Simulation summary

At the DFT-PBEsol level, tetragonal MgYAu2 (P4/mmm, tetragonal) shows an atomic volume of 20 Å³/atom. At the DFT-HSE06 level, trigonal Ga2InPAs2 (P3m1, trigonal) (-3% biaxial strain in the (0001) plane) shows an atomic volume of 23 Å³/atom.